| Compound | System | Method | Remark | Result |
|---|---|---|---|---|
| AlN | aluminum-on-nitrogen antisite, charge +1, spin 3/2, about C3v symmetry, nucleus: N with 4 Al at 1.85 to 1.90 Å, 3.46 Å from the atom with the most spin, mean of 3 alike | PBEsol on HSE06 geometries | - | isotropic ¹⁴N hyperfine coupling a 3.19 MHz; axial ¹⁴N hyperfine coupling b (A∥ = a + 2b) 0.69 MHz; quadrupole coupling eQVzz/h of ¹⁴N 0.28 MHz; net spin on the atom (in its Voronoi cell) 0.043 electrons |
| reaction MoH2Cp2* + H* → MoH2(Cp)* + CpH* on Mo(110) precovered with 11.4 H per nm² | slab area 1.75 × 10⁻¹⁴ cm² per cell | harmonic transition-state theory on r2SCAN+rVV10//rev-vdW-DF2 | the same calculation in rev-vdW-DF2 missed its lab check on clean surfaces' barriers; an adsorbed state may be short-lived; the barrier may be far too high, as the path may not begin at the reactant's lowest pose; the barrier may be too low, as DFT didn't follow the whole path; DFT didn't follow the whole path; may be too fast, as any rise to the separated fragments isn't counted | log10 of the forward rate constant in s⁻¹ (200 °C, per site at unit coverages) -7.4; log10 of the forward rate constant in s⁻¹ (300 °C, per site at unit coverages) -3.8; log10 of the forward rate constant in s⁻¹ (400 °C, per site at unit coverages) -1.2 |
| amorphous SiO2 surface bearing 4.1 OH groups per nm² | MoO2Cl2 adsorbed on a full inhibitor layer of aniline (bound by aniline + OH* → C6H6N* + H2O; 3.4 per nm²), less one molecule per cell,, 1.45 nm² of surface per supercell | r2SCAN+rVV10 | not checked against measurements; one patch of a glass that a learned potential made; the slab has a lower form | molecular adsorption energy (negative if bound) -0.75 eV |
| WOF adsorbed on the Si-terminated (112) surface of tetragonal WSi2 | - | rev-vdW-DF2 | this method missed its lab check on binding energies | harmonic free energy of adsorption at 10 Pa (200 °C) -4.45 eV; harmonic free energy of adsorption at 10 Pa (300 °C) -4.15 eV; harmonic free energy of adsorption at 10 Pa (400 °C) -3.86 eV |